Simulation summary

Calculations on PrLi₃As₂ in P3̄m1, trigonal with r2SCAN meta-GGA yield a splitting of the top two valence bands of 0.11 eV.
Calculations on Y6Ag5Ga in Cmmm with r2SCAN meta-GGA yield a C44 of 36.1 GPa, a C55 of 36.8 GPa and a C66 of 25.3 GPa.
With r2SCAN meta-GGA, we obtain for HfSc₂MgO₆ in R3, rhombohedral a splitting of the top two valence bands of 0.00 eV.
Calculations on Pd₂TiSr in P4/mmm, tetragonal with r2SCAN meta-GGA yield a volume of 20.0 Å³/atom.
Calculations on Ba4As2Te in I41/amd with r²SCAN+rVV10 yield a splitting of the top two valence bands of 0.31 eV.
Calculations on Ga₂ZnMgSr in I4̄m2, tetragonal with r2SCAN meta-GGA yield an E_form of -0.39 eV per atom.
Calculations on In₅NiZr in P4/mmm, tetragonal with r2SCAN meta-GGA yield a ρλ product along the least favorable axis of 20.8 ×10⁻¹⁶ Ω m².
Calculations on KAsF₆ in R3̄m, rhombohedral with r2SCAN meta-GGA yield a principal component of the electric field gradient at the potassium site of 0.45 ×10²¹ V/m², a K-site field-gradient asymmetry parameter of 0.00, a size of the K NMR quadrupolar coupling C_Q of 0.656 MHz, a highest pure quadrupole resonance frequency of potassium of 0.328 MHz, a principal component of the electric field gradient at the arsenic site of -0.40 ×10²¹ V/m² and an As-site field-gradient asymmetry parameter of 0.00.
Calculations on Cr4Mn2Ga3N3 in C2/c with r2SCAN meta-GGA yield a ħω_p of 2.58 eV, a Fermi velocity v_F (rms) of 3.64 ×10⁵ m/s, a ρλ of 29.2 ×10⁻¹⁶ Ω m², a minimum plasma frequency of 0.44 eV, a plasma frequency along the direction where it is highest of 3.20 eV and a ρλ along the most favorable axis of 19.5 ×10⁻¹⁶ Ω m².
Calculations on C₁₄H₁₄O₂S₂ in C2/c, monoclinic with r²SCAN+rVV10 yield a shortest C–H bond length of 1.08 Å, a nearest-neighbour spacing d(C–C) of 1.37 Å, a shortest C–O bond length of 1.37 Å and a shortest C–S bond length of 1.75 Å.
With r²SCAN+rVV10, we obtain for HfAg₂BaSe₄ in I222, orthorhombic a B/G ratio of 3.18, a longitudinal sound velocity v_L of 2.87 km s⁻¹, a transverse speed of sound of 1.35 km s⁻¹, a Debye sound velocity v_D of 1.52 km s⁻¹, a Debye temperature of 150 K and a minimal lattice thermal conductivity (k_min) of 0.34 W m⁻¹ K⁻¹.
Calculations on PuLi₃Cl₇ in Cm, monoclinic with r²SCAN+rVV10 yield an absolute value of the spin moment μ_S at the Pu site (SOC included) of 3.68 μB and a total m_s (with SOC) of 3.84 μB per formula unit.
Calculations on ZrNH₃F₄ in P1̄, triclinic with r²SCAN+rVV10 yield a bulk modulus B of 41 GPa.
With r²SCAN+rVV10, we obtain for (NH₄)₂CuCl₄·2H₂O in P4₂/mnm, tetragonal an effective mass of electrons of 24.00 m_e.
With r2SCAN meta-GGA, we obtain for CuInSeS in I212121 a b-axis electron effective mass of 0.062 m_e, a m_e* along c of 0.065 m_e and a m_e*[100] of 0.067 m_e.
With r2SCAN meta-GGA, we obtain for Ga₂Rh₅As in Pbam, orthorhombic an elastic shear modulus of 74.6 GPa, a Young's modulus of elasticity of 199 GPa, a Poisson's coefficient ν of 0.34, a density of 10.9 g/cm^3, a bulk modulus (K) of 199 GPa and a universal anisotropy of 0.46.
Calculations on Ga₂AuCuY in P4/nmm, tetragonal with r2SCAN meta-GGA yield a ratio of absorption cross-section to particle volume for a small sphere suspended in water at wavelengths of 400 to 700 nm of 22 μm²/μm³ and a ratio of absorption cross-section to particle volume for a small sphere suspended in water at wavelengths of 700 to 1350 nm of 4.9 μm²/μm³.
With r²SCAN+rVV10, we obtain for NpCe₃Rb₃S₈ in R3̄m, rhombohedral a calculated band gap of 0.16 eV.
With r2SCAN meta-GGA, we obtain for Hf2NiAu3 in P4mm a principal component of the electric field gradient at the nickel site of -1.07 ×10²¹ V/m², a Ni-site field-gradient asymmetry parameter of 0.00, a size of the Ni NMR quadrupolar coupling C_Q of 4.20 MHz and a highest pure quadrupole resonance frequency of nickel of 2.10 MHz.
Calculations on C₁₂H₁₂BiBr₃N₂ in P1̄, triclinic with r²SCAN+rVV10 yield a C44 of 2.4 GPa, a C55 of 3.5 GPa, a C66 of 26.5 GPa, a C14 of 0.8 GPa, a C15 of 1.0 GPa and a C16 of 25.4 GPa.
With r2SCAN meta-GGA, we obtain for Pb₃AgZr₅ in P6₃/mcm, hexagonal a magnetization M of 0.00 μB per atom.
Calculations on RbCdMoF6 in Imma with HSE06 hybrid DFT yield a calculated band gap of 3.18 eV.
With r²SCAN shifted to the HSE06 gap, we obtain for HgSrAs₂O₇ in P1̄, triclinic a direct-transition absorption onset at α = 1 × 10⁴ cm⁻¹ of 4.05 eV, a calculated absorption threshold measured from the band-gap energy of 0.85 eV, a direct-transition absorption onset at α = 10 × 10⁴ cm⁻¹ of 4.76 eV, a coefficient of direct absorption for 589 nm light of 0.00 per μm and a photovoltaic efficiency limit of a 0.5 μm film from direct optical transitions of 0.5 %.
Calculations on ZnEuBaS₃ in Cmcm, orthorhombic with HSE06 hybrid DFT yield a calculated smallest valence-to-conduction band separation at the same k-point of 1.15 eV.